{"compound": "TiGeO4", "space_group": "#47", "system": "N substituting for O (N(O)) (next to 1 Ge and 2 Ti), substituted fraction x = 1/24", "method": "GW (G0W0 from r2SCAN)", "calculated largest energy gap near the Fermi level [eV]": 2.325, "calculated energy gap between occupied and unoccupied states [eV]": 2.325}
{"compound": "TiBiAl2O6", "space_group": "#146", "system": "neutral O vacancy (V(O)) (site 2 of 2), supercell size: 40 atoms, reference: pure elements", "method": "MACE-MPA-0 (machine-learned potential)", "E_form [eV]": 5.76}
{"compound": "Co3SiGe3", "space_group": "#8", "method": "hybrid DFT (HSE06)", "atomic volume [Å^3/atom]": 13.2}
{"compound": "(001) Ti2Sn surface", "space_group": "#62", "system": "17.1 Å thin film", "method": "SG4", "DOS within ~0.2 eV of E_F [states/eV per atom]": 1.174}
{"compound": "Ba2ThCu2S5", "space_group": "#12", "method": "N12", "calculated E_g (direct) [eV]": 1.361}
{"compound": "YVO4", "space_group": "I41/amd", "system": "Ta substituting for Y, 1 in 6", "method": "DFT (PBEsol)", "a [Å]": 7.011, "lattice constant c [Å]": 6.219, "average bond length at the dopant site (8 nearest neighbors) [Å]": 2.152, "volume change per atom [%]": -3.036}
{"compound": "Bi2Te3-type diindium tritelluride", "system": "2D sheet, number of layers: 3", "method": "DFT (LDA)", "E_vac − E_F [eV]": 5.54}
{"compound": "(100) FeRhPd surface", "space_group": "#129", "system": "6.7 Å thin film", "method": "PET-OMat-S (machine-learned potential)", "surface energy per unit area [J/m2]": 2.00}
{"compound": "Hf2FeIn", "space_group": "#123", "method": "DFT (PBEsol)", "remark": "doubtful", "mean carrier speed at the Fermi energy [10⁵ m/s]": 2.271}
{"compound": "Nb7S12", "space_group": "C2/m", "method": "rev-vdW-DF2", "DOS within ~0.4 eV of E_F [states/eV per atom]": 0.561}
{"compound": "Mn7CrCo", "space_group": "#42", "method": "DFT (PBEsol)", "remark": "doubtful: the cell and its end members may not have kept one structure", "energy of mixing ΔE_mix (reference states: Mn8Co and Cr8Co, both in space group I4/mmm) [meV per atom]": 15.89}
{"compound": "HfTe", "space_group": "#129", "system": "2D sheet, number of layers: 2", "method": "DFT (LDA)", "cleaving energy [J/m2]": 0.53}
{"compound": "ordered Sn0.0625Ge0.375Si0.5625", "space_group": "#6", "system": "Ga substituting for Si (Ga(Si)) (site 1 of 9), substituted fraction x = 1/18", "method": "DFT (r2SCAN)", "calculated largest energy gap near the Fermi level [eV]": 0.206, "calculated energy gap between occupied and unoccupied states [eV]": 0.000}
{"compound": "Cd3SSe2", "space_group": "P3m1", "method": "DD-RSH-CAM", "calculated largest energy gap near the Fermi level [eV]": 1.653, "calculated energy gap between occupied and unoccupied states [eV]": 1.653}
{"compound": "SnGe3SeSTe2", "space_group": "#6", "method": "PET-OMat-S (machine-learned potential)", "formation energy per atom [eV per atom]": -0.20}
{"compound": "BaFeCoP2", "space_group": "I-4m2", "system": "neutral Ba vacancy, 25-atom cell", "method": "PBEsol+DMFT", "highest long-lived on-site d-electron moment in the paramagnetic (PM) phase [Bohr magnetons]": 0.155, "largest equal-time local magnetic moment of any d shell [Bohr magnetons]": 1.718}
{"compound": "Fe2RhAu", "space_group": "#123", "system": "Ag substituting for Au (Ag(Au)), substituted fraction x = 1/8", "method": "hybrid DFT (HSE06)", "remark": "doubtful: the cells may be in different spin or electronic states, so their differences needn't come from the stated change", "DOS within ~0.4 eV of E_F [states/eV per atom]": 0.338, "spin polarisation near the Fermi level [%]": -52.58, "total spin moment m_s of the cell [Bohr magnetons]": 60.99, "maximum local spin moment [Bohr magnetons]": 3.575}
{"compound": "Np (neptunium)", "space_group": "#129", "system": "(100) surface, 11.4 Å thin film", "method": "DFT (r2SCAN)", "E_vac − E_F [eV]": 3.55}
{"compound": "AuInSb", "space_group": "#216", "system": "neutral Sb vacancy (V(Sb)), 48-atom supercell", "method": "DFT (r2SCAN)", "DOS within ~0.4 eV of E_F [states/eV per atom]": 0.459}
{"compound": "Sr3Sn2O7", "space_group": "#63", "system": "Cu substituting for Sn (Cu(Sn)), substituted fraction x = 1/4", "method": "DFT (r2SCAN)", "total spin moment m_s of the cell [Bohr magnetons]": 1, "maximum local spin moment [Bohr magnetons]": 0.520}
{"compound": "AgHg2GaTe4", "space_group": "#121", "method": "B3LYP", "calculated largest energy gap near the Fermi level [eV]": 0.711, "calculated energy gap between occupied and unoccupied states [eV]": 0.711}
{"compound": "Hf2Ti3N4", "space_group": "#164", "system": "P substituting for N (P(N)) (site 2 of 2), substituted fraction x = 1/16", "method": "hybrid DFT (HSE06)", "substitutional energy [eV]": 3.30}
{"compound": "Ba2Pd4ZnIn3", "space_group": "C222", "system": "neutral Pd vacancy (site 2 of 3), 30-atom cell", "method": "hybrid DFT (HSE06)", "DOS within ~0.4 eV of E_F [states/eV per atom]": 0.450}
{"compound": "Ti6Ir7Al16", "space_group": "Fm-3m", "system": "neutral O interstitial, 29-atom cell, from the pure elements", "method": "DFT (r2SCAN)", "remark": "doubtful", "E_form [eV]": -4.97}